Calculations on WO3 in P-421m (+1.5% uniaxial strain along [110], other dimensions held) with r²SCAN+SOC yield a theoretical bandgap energy of 1.7 eV. Experiment gives unstrained WO3 (P21/c) a band gap of 2.75 eV.

With DFT (r2SCAN), we obtain for Sc2YAlO6 in P-6m2 an E_f of -3.5 eV per atom.

Calculations on Sb4OSe4Te in Cm ((100) biaxial strain, ε = -1%) with PBE+D3(BJ) yield a distance from tellurium to the furthest atom in its first coordination sphere of 3.455 angstrom and a perpendicular strain ε_⊥ along the (100) normal of 0.900 %.

With DFT-PBEsol, we obtain for ordered Ta0.5Nb0.5P in Pc a unit-cell parameter a of 4.690 angstrom, a cell parameter along the b axis of 4.690 angstrom, a cell parameter along the c axis of 6.113 angstrom, a crystallographic density D_x of 8.980 g/cm³, a mean NN distance of 2.514 angstrom and a β (conventional cell) of 112.6 deg.

With DFT (LDA), we obtain for Se in C2/m an average Fermi velocity of 5.833 10⁵ m/s.

With DFT (r2SCAN), we obtain for Ge2N2O in Cmc2_1 (-0.5% strain applied along the [001] axis) an electron effective mass m* of 0.32 m0.

With DFT (r2SCAN), we obtain for HfN in P6_3/mmc (-1.6% strain applied along the [0001] axis) (remark: doubtful) an average Fermi velocity of 7.189 10⁵ m/s.

Calculations on a sheet of SnO with DFT-PBEsol yield a valence band maximum below the vacuum level of 5.5 eV.

Calculations on DyScTe2 in R-3m with DFT-PBEsol yield a volume of 27 Å^3/atom.

Calculations on Sc5AlN6 in P31m with DFT (r2SCAN) yield a theoretical minimum direct band gap of 1.113 eV.

Calculations on pre-perovskite PbTiO3 in I4/m ((001) biaxial strain, ε = -0.75%) with DFT-PBE yield an electron effective mass m* of 1.07 m0.

Calculations on ordered TaWSe2.5Te1.5 in P3m1 with LDA (VWN) yield a theoretical bandgap energy of 0.0 eV.

With DFT-PBE, we obtain for TaOTe in Cmmm a volume of 19 Å^3/atom.

Calculations on ordered Ta0.2Nb0.8N in P-6m2 with PET-OMat-S (machine-learned potential) yield a C44 of 198.1 GPa.

With MACE-MPA-0 (machine-learned potential), we obtain for Ta2VN3 in Immm (remark: doubtful: it relaxed to a cell whose proportions differ from the given one's by over 8%) an E_f of -1.0 eV per atom.

With rev-vdW-DF2, we obtain for SbB3N4 in Pm (in the unit cell of AlB3N4) a density of states N(E) averaged over approximately E_F ± 0.2 eV of 0.091 states/eV per atom.